{"formula": "pristine Ru(0001) compared to a-SiO2 with a surface OH density of 4.1 per nm²", "case": "initial uptake of RuO4 after the inhibitor butylamine (100 Pa; a layer with a one-molecule gap in each cell wherever it stays), precursor partial pressure 10 Pa", "xc": "transition-state theory on rev-vdW-DF2//r²SCAN+rVV10 (no better than guessing on published processes)", "remark": "this method missed its lab check on sticking probabilities; first steps on ideal surfaces, not a film's selectivity; one patch of a glass that a learned potential made; the limits are for a further step that takes 1 s or no time; the slab has a lower form; this approach missed its lab check on selectivity; uptake on Ru(0001) may be too high", "lower limit of log10 of the uptake rate on Ru(0001) over that on SiO2 (150 °C)": 12.2, "lower limit of log10 of the uptake rate on Ru(0001) over that on SiO2 (250 °C)": 10.7, "lower limit of log10 of the uptake rate on Ru(0001) over that on SiO2 (350 °C)": 9.6, "upper limit of log10 of the uptake rate on Ru(0001) over that on SiO2 (150 °C)": 24.7, "upper limit of log10 of the uptake rate on Ru(0001) over that on SiO2 (250 °C)": 23.1, "upper limit of log10 of the uptake rate on Ru(0001) over that on SiO2 (350 °C)": 21.9}